{"compound": "amorphous InGaO_x (In/Ga = 1/2)", "system": "Ga atom (bonded to 4 O at 1.83 to 1.88 Å), melt-quench model no. 4, without defects", "method": "HSE06 on r2SCAN geometries", "remark": "such values missed their lab check; a learned potential made the glass; the sign means little, as η is near 1", "NQCC C_Q for Ga-71 [MHz]": 12.4}
{"compound": "amorphous GaZnO_x (Ga/Zn = 5/1)", "system": "Ga atom (bonded to 4 O; 3.28 Å from the defect) at an O vacancy (charge +2; the missing O was bonded to 2 Ga and 1 Zn; nearest metals Ga at 2.1 Å, Ga at 2.5 Å, Zn at 2.6 Å, Ga at 2.9 Å and Ga at 3.3 Å)", "method": "DFT (r2SCAN)", "remark": "such values missed their lab check; a learned potential made the glass; includes a lasting rearrangement of the glass", "NQCC C_Q for Ga-71 [MHz]": 18.1, "asymmetry ηQ of the quadrupole coupling tensor": 0.27}
{"compound": "amorphous oxide with a metal composition of In:Ga:Zn = 1:4:1", "system": "Ga atom (bonded to 5 O; 3.85 Å from the defect) at an O vacancy (charge 0; the missing O was bonded to 2 Ga; nearest metals Ga at 1.7 Å, Ga at 1.7 Å, Zn at 2.7 Å, Ga at 2.9 Å and Zn at 3.1 Å)", "method": "LAK on r2SCAN geometries", "remark": "such values missed their lab check; a learned potential made the glass", "NQCC C_Q for Ga-71 [MHz]": 18.6}
{"compound": "amorphous In-Ga-Zn oxide (In:Ga:Zn = 1:2:1)", "system": "Ga atom (with a share of the trapped electrons; neighbours O at 1.88, 1.90 and 1.93 Å; nearest metal In at 2.70 Å; 1.42 Å from the defect) at an O vacancy (charge 0; the missing O was bonded to 1 In and 3 Ga; nearest metals Ga at 1.4 Å, In at 2.0 Å, Ga at 2.3 Å, Ga at 2.6 Å and Ga at 3.5 Å)", "method": "LAK on r2SCAN geometries", "remark": "such values missed their lab check; a learned potential made the glass", "NQCC C_Q for Ga-71 [MHz]": 15.9, "asymmetry ηQ of the quadrupole coupling tensor": 0.41}